{"compound": "BaBiCuF7", "space_group": "P2_1/c, no. 14", "method": "r2SCAN", "energy above competing phases [meV/atom]": 16}